formula & space group & case & method & result \\
\hline
Cu$_2$HgGeSe$_3$Te & Aem2 & - & r2SCAN & formation enthalpy -0.3 eV per atom \\
BaVAs$_2$O$_8$ & C2/m & - & AM05 & magnetization M 0.1 μB per atom \\
SrTe$_3$ & P-42$_1$m & pressurized to 1 GPa & LDA & average volume per atom 30 Å3/atom \\
Ac2HfN2O2 & I4/mmm & - & revPBE0 & reflectance (589 nm) 16.74 %; refractive index n (λ = 589 nm) 2.385; extinction coefficient at 589 nm 0.000; refractive index n (λ = 193 nm) 2.531; extinction coefficient at 193 nm 1.268 \\
BaAl$_2$PbO$_6$ & R-3 & - & DD-r2SCANH & calculated direct gap E$_g$,dir 5.869 eV \\
MnB & I41/amd & - & PBEsol & density of states within about 0.2 eV of the Fermi energy 0.722 states/eV per atom; spin polarization ratio near the Fermi energy 19.68 %; Voigt–Reuss–Hill shear modulus 181.3 GPa; polycrystalline Young's modulus (Hill) 443.1 GPa; C11 404.2 GPa; C12 175.7 GPa \\
CaZn7O8 & P3m1 & - & rigid-ion Morse (force field) & Voigt–Reuss–Hill shear modulus 29.35 GPa; polycrystalline Young's modulus (Hill) 82.03 GPa; C11 180.2 GPa; C12 127.7 GPa; C13 113.4 GPa; C33 145.0 GPa \\
N & P6$_3$/mmc & pressurized to 1.5 GPa & CHGNet 0.3.0+D3(BJ) (machine-learned potential) & average volume per atom 16 Å3/atom \\